Simulation summary

With HISS + transition-state theory with a kT/h prefactor, we obtain for a •C≡Si_3 centre near the polar-face 4H-SiC/SiO2 interface (0.8 Å into the 4H-SiC from interface 2, the C face, (000-1), of 4H-SiC against SiO2, total charge 0, reaction: C• + NH3 → C-NH2 + H) (remark: one path at one site in one model; not checked against measurements) a log10(kf/s⁻¹) with zero-point energy correction at 125 °C of -10.3, a log10(kf/s⁻¹) with zero-point energy correction at 400 °C of -0.6, a log10 kr (s⁻¹, ZPE-corrected, T = 125 °C) of -0.5 and a log10 kr (s⁻¹, ZPE-corrected, T = 400 °C) of 5.2.
With r2SCAN+rVV10 + transition-state theory with a kT/h prefactor, we obtain for a regular Al-O bond near the interface of Al2O3-covered GaN(0001) (1.1 Å into the amorphous Al2O3 from interface 2, the N face, (000-1), of GaN against Al2O3, total charge 0, reaction: Al-O + H2 → Al-H + H-O) (remark: one path at one site in one model; not checked against measurements) a log10(kf/s⁻¹) with zero-point energy correction at 125 °C of -10.2, a log10(kf/s⁻¹) with zero-point energy correction at 400 °C of -0.5, a log10 kr (s⁻¹, ZPE-corrected, T = 125 °C) of 9.3 and a log10 kr (s⁻¹, ZPE-corrected, T = 400 °C) of 11.0.
Calculations on a Si dangling bond (backed by three Si, a centre of the Pb family) near the interface of SiO2 on Si(001) (model 2) (1.1 Å into the Si from interface 1, total charge 0, reaction: Si-H → bare Si + H in a nearby bond) with HISS + transition-state theory with a kT/h prefactor (remark: one path at one site in one model; the same calculation in HSE06 missed its lab check) yield a log10(kf/s⁻¹) with zero-point energy correction at 125 °C of -23.5, a log10(kf/s⁻¹) with zero-point energy correction at 400 °C of -8.4, a log10 kr (s⁻¹, ZPE-corrected, T = 125 °C) of 3.6 and a log10 kr (s⁻¹, ZPE-corrected, T = 400 °C) of 7.6.
With LC-ωPBE + transition-state theory with a kT/h prefactor, we obtain for a silicon dangling bond back-bonded to three silicon atoms near the interface of HfSiO4 with Si(001) (0.5 Å into the Si from interface 2, the lower (001) face of Si against HfSiO4, total charge 0, reaction: Si• + HF → Si-F + H) (remark: one path at one site in one model; the released atom ends up bonded, not free; not checked against measurements) a log10(kf/s⁻¹) with zero-point energy correction at 125 °C of -5.7, a log10(kf/s⁻¹) with zero-point energy correction at 400 °C of 2.1, a log10 kr (s⁻¹, ZPE-corrected, T = 125 °C) of -9.6 and a log10 kr (s⁻¹, ZPE-corrected, T = 400 °C) of -0.2.
Calculations on an O vacancy near the interface of Al2O3 on 4H-SiC(0001) (0.8 Å into the amorphous Al2O3 from interface 1, the Si face, (0001), of 4H-SiC against Al2O3, total charge +2, reaction: H in the O vacancy + H on a nearby anion → the vacancy + H2) with r2SCAN + transition-state theory with a kT/h prefactor (remark: one path at one site in one model; not checked against measurements) yield a log10(kf/s⁻¹) with zero-point energy correction at 125 °C of 5.9, a log10(kf/s⁻¹) with zero-point energy correction at 400 °C of 9.0, a log10 kr (s⁻¹, ZPE-corrected, T = 125 °C) of 9.4 and a log10 kr (s⁻¹, ZPE-corrected, T = 400 °C) of 11.1.
With HISS + transition-state theory with a kT/h prefactor, we obtain for a Si₂Ge≡Ge• centre near the SiO2/relaxed Si0.25Ge0.75(001) interface (0.9 Å into the Si0.25Ge0.75 from interface 1, total charge 0, reaction: Ge-H → H in one of that atom's back bonds) (remark: one path at one site in one model; the same calculation in HSE06 missed its lab check) a log10(kf/s⁻¹) with zero-point energy correction at 125 °C of -9.4 and a log10(kf/s⁻¹) with zero-point energy correction at 400 °C of -0.1.
Calculations on an O vacancy near the interface of orthorhombic HfO2(100) on amorphous SiO2 (1.9 Å into the amorphous SiO2 from interface 1, total charge 0, reaction: Si-Si + H2O → Si-OH + H-Si) with r2SCAN + transition-state theory with a kT/h prefactor (remark: one path at one site in one model; the bonds that change differ from those named; not checked against measurements) yield a log10(kf/s⁻¹) with zero-point energy correction at 125 °C of -12.9, a log10(kf/s⁻¹) with zero-point energy correction at 400 °C of -2.1, a log10 kr (s⁻¹, ZPE-corrected, T = 125 °C) of -7.8 and a log10 kr (s⁻¹, ZPE-corrected, T = 400 °C) of 0.9.
Calculations on an O vacancy near the interface of amorphous Al2O3 on β-Ga2O3(-201) (3.3 Å into the β-Ga2O3 from interface 1, total charge +2, reaction: H in the O vacancy + H on a nearby anion → the vacancy + H2) with r2SCAN + transition-state theory with a kT/h prefactor (remark: one path at one site in one model; not checked against measurements) yield a log10(kf/s⁻¹) with zero-point energy correction at 125 °C of -5.9, a log10(kf/s⁻¹) with zero-point energy correction at 400 °C of 2.0, a log10 kr (s⁻¹, ZPE-corrected, T = 125 °C) of 0.7 and a log10 kr (s⁻¹, ZPE-corrected, T = 400 °C) of 5.9.